With r2SCAN+rVV10, we obtain for rhombohedral AsCrF6 [R-3] a net magnetic moment of 0.38 μB per atom.
Calculations on β-BaZrP2O8 with GGA-PBEsol yield a lowest optical phonon at the zone centre (negative if imaginary) of -45.41 cm⁻¹, a mean electronic relative permittivity of 3.161, a long-wavelength refractive index (mean over directions) of 1.778 and a birefringence (extraordinary less ordinary index) of -0.008.
With HSE06 hybrid DFT, we obtain for Pd3In [Pmmn] a lowest optical phonon at the zone centre (negative if imaginary) of 60.84 cm⁻¹.
Calculations on monoclinic Sb2Se5 [C2/c] with r2SCAN meta-GGA yield a density of states within about 0.4 eV of the Fermi level of 0.379 states/eV per atom.
Calculations on orthorhombic MgIr3 [Imm2] (at 12 GPa) with r2SCAN meta-GGA yield a volume of 13.8 Å³ per atom.
With HSE06 hybrid DFT, we obtain for CaSc2ZrO6 [R-3] an elastic constant C33 of 129.5 GPa, an elastic constant C44 of 35.29 GPa, a Poisson's ratio (Hill average) of 0.256, a longitudinal speed of sound in a polycrystal of 7.185 km/s, a transverse speed of sound in a polycrystal of 4.115 km/s and an elastic Debye temperature of 563.7 K.
With r2SCAN meta-GGA, we obtain for orthorhombic Pb3SeTe2 [Immm] (-1% biaxial strain in the (001) plane) a calculated band gap of 0.76 eV.
With r2SCAN meta-GGA, we obtain for tetragonal RuIr [P4/nmm] (on the lattice of RuNi) a resistivity at 300 K of 4.1 μΩ cm.
Calculations on trigonal LiRhS2 [P-3m1] with GGA-PBEsol (remark: doubtful) yield a mean electronic relative permittivity of 14.65 and a long-wavelength refractive index (mean over directions) of 3.828.
Calculations on orthorhombic AlBN2 [Pmn2_1] with HSE06 hybrid DFT yield a calculated smallest direct gap of 6.040 eV.
With DFT-LDA, we obtain for trigonal Ba2SrS3 [P-3m1] a static dielectric constant of 13.3.
Calculations on rhombohedral In3GaPSb3 [R3m] (at 0.5 GPa) with HSEsol yield a density of states within about 0.2 eV of the Fermi level of 0.020 states/eV per atom.
Calculations on orthorhombic TiMoN2 [Pmmn] with PET-OMat-S (machine-learned potential) (remark: without LO-TO splitting) yield a highest zone-center phonon frequency of 651 cm⁻¹.
With r2SCAN meta-GGA, we obtain for Sn3Ge11 [R3m] a volume of 25.4 Å³ per atom.
Calculations on monoclinic AgInSeS [Pm] with LAK (remark: doubtful: it includes the strain energy of another functional's geometry) yield a formation energy of -0.57 eV per atom.
Calculations on tetragonal Rb2ZnGeSe4 [I-42m] (-3% biaxial strain in the (100) plane, other dimensions held) with GGA-PBEsol yield an energy relative to the unstrained cell of 11.34 meV/atom and a mean in-plane stress, positive in tension of -2.376 GPa.
Calculations on cubic CuNiP [F-43m] with r2SCAN meta-GGA yield an electron-phonon coupling constant λ of 0.340 and an electrons' mean free path at 300 K of 8.443 nm.
With r2SCAN+D4, we obtain for tetragonal LiAgGa2Te4 [I-4] (+1.2% uniaxial strain along [110]) a volume of 30.0 Å³ per atom.
With GFN1-xTB (tight binding), we obtain for SnGe [P63mc] (+1% uniaxial strain along [0001]) a volume of 28.4 Å³ per atom.
Calculations on orthorhombic ZrTa3Al2 [Fmm2] with PET-OMat-S (machine-learned potential) (remark: without LO-TO splitting) yield a highest zone-center phonon frequency of 426 cm⁻¹.
With SCAN, we obtain for MgPtPdSn [Pmmm] a density of states within about 0.2 eV of the Fermi level of 0.364 states/eV per atom and a mean Fermi velocity of 8.384 10⁵ m/s.
With GGA-PBEsol, we obtain for rhombohedral BeMg4S4Te [R3m] a volume of 22.7 Å³ per atom.
With HSE06 hybrid DFT, we obtain for orthorhombic La2Pt4ZnAg3 [C222] a density of states within about 0.4 eV of the Fermi level of 0.311 states/eV per atom, a highest zone-centre vibration of the computed cell of 179.5 cm⁻¹ and an energy of mixing from LaPt2Zn2 and LaPt2Ag2 in the I4/mmm structure of 1.713 meV/atom.
With PET-MAD-S 1.6 (machine-learned potential), we obtain for rhombohedral ordered PbS0.25Se0.75 [R-3m] a volume of 28.9 Å³ per atom.
Calculations on NaIn3P2Te2 [P-4m2] with GGA-PBEsol yield a lowest optical phonon at the zone centre (negative if imaginary) of 20.32 cm⁻¹.
With r2SCAN+SOC, we obtain for NiAu2CuSn2 [Immm] (+0.75% uniaxial strain along [001]) a density of states within about 0.2 eV of the Fermi level of 0.406 states/eV per atom.
With OFR2, we obtain for cubic PtAg3 [Pm-3m] a density of states within about 0.2 eV of the Fermi level of 0.322 states/eV per atom and a mean Fermi velocity of 8.906 10⁵ m/s.
With PET-OMat-S+D3(BJ) (machine-learned potential), we obtain for monoclinic Cd4Se2STe [Pm] a transverse speed of sound in a polycrystal of 1.535 km/s and an elastic Debye temperature of 167.5 K.
Calculations on CsLiSO4 [F-43m] with MACE-MPA-0 (machine-learned potential) yield a formation energy of -2.04 eV per atom.
With AM05, we obtain for tetragonal Y2FeZnC [P4/mmm] a density of states within about 0.2 eV of the Fermi level of 0.405 states/eV per atom.
Calculations on tetragonal BaMn2BiAs [I4mm] with GGA-PBEsol (remark: not the ground state) yield an elastic constant C13 of 47.33 GPa, an elastic constant C33 of 83.12 GPa, an elastic constant C44 of 43.26 GPa, a largest spin moment on one atom of 2.238 μB, a Poisson's ratio (Hill average) of 0.266 and a longitudinal speed of sound in a polycrystal of 3.757 km/s.
Calculations on monoclinic YTlTeS [C2/m] with DFT-LDA (remark: doubtful: it includes the strain energy of another functional's geometry) yield an energy of mixing from YTlTe2 and YTlS2 in the R-3m structure of 4.222 meV/atom.